Calculations on ClF5 (Cmc21) with LDA yield an average electron effective mass of 5.94 m0.

With PBEsol, we obtain for NaUO3 (Pm-3m) (remark: doubtful: the gap is so narrow that the bands may be inverted) an average electron effective mass of 2.44 m0.

Calculations on trigonal Ti3Si5C8 (P3m1, No. 156) with PBEsol yield an average electron effective mass of 0.70 m0.

With PBEsol, we obtain for tetragonal Ca3SnO5 (I4/mcm, No. 140) an average electron effective mass of 0.37 m0.

With HISS, we obtain for monoclinic C9H10As2 (P21, No. 4) (remark: doubtful) an average electron effective mass of 2.73 m0.

With MGGAC, we obtain for tetragonal Pb2HfTiO6 (P4/mmm, No. 123) (remark: doubtful) an average electron effective mass of 0.82 m0.

With LDA, we obtain for GeCl3F3Si (C2/m) (at 1 GPa) an average electron effective mass of 0.95 m0.

With LDA, we obtain for C2H6Cd (P21/c) an average electron effective mass of 0.90 m0.

With MS2, we obtain for monoclinic Y4GaInN6 (C2/m, No. 12) an average electron effective mass of 0.38 m0.

Calculations on triclinic C28H26Sn2 (P-1, No. 2) with PBEsol+D3(BJ) yield an average electron effective mass of 3.03 m0.

Calculations on La2C2As4ClF (Pm) with r2SCAN yield an average electron effective mass of 0.53 m0.

Calculations on triclinic arsenic(III) sulfide (As2S3) (P-1, No. 2) (+1% uniaxial strain along [010]) with rev-vdW-DF2 yield an average electron effective mass of 0.64 m0.

With SCAN, we obtain for orthorhombic Al2SSe2 (Immm, No. 71) an average electron effective mass of 1.06 m0.

With mTASK, we obtain for trigonal CsCrTeO6 (P312, No. 149) (at 5 GPa) an average electron effective mass of 3.02 m0.

Calculations on cubic BaSiCl6 (Fm-3m, No. 225) with PBEsol+D3 yield an average electron effective mass of 0.56 m0.

With r²SCAN+D3(BJ), we obtain for triclinic AlGa3TeSeS2 (P1, No. 1) (P1 order with 50% unlike pairs) an average electron effective mass of 0.39 m0.